Q: What does r2SCAN on HSE06 geometries give for a B dopant on an Al site (B_Al) in wurtzite AlN (charge +1, spin 1/2, about Cs symmetry, nucleus: N with 1 B at 1.53 Å and 3 Al at 1.95 to 1.99 Å, 3.18 Å from the atom with the most spin) (remark: in a test radical the isotropic part was over 25% off the all-electron value)?
A: The isotropic hyperfine parameter A_iso of ¹⁴N is 1.98 MHz and the axial part b of the ¹⁴N hyperfine interaction (A∥ = a_iso + 2b) is 1.28 MHz.

Q: What does HSE give for the O-Ge pair (O_N–Ge_Si) in β-Si3N4 (charge 0, spin 1/2, on the N site with 3 Si at a mean 1.73 Å, about Cs symmetry, nucleus: N with 2 Si at 1.72 Å and 1 Ge at 1.84 Å, 1.84 Å from the atom with the most spin) (remark: this charge is never the stable one)?
A: The isotropic hyperfine parameter A_iso of ¹⁴N is 12.4 MHz, the axial part b of the ¹⁴N hyperfine interaction (A∥ = a_iso + 2b) is 7.73 MHz, the CQ(¹⁴N) is -1.97 MHz, the EFG asymmetry (Vxx − Vyy)/Vzz is 0.26, the site spin magnetisation (Voronoi-cell integration) is 0.134 electrons and the site-projected net spin of s character (PAW sphere) is 0.006 electrons.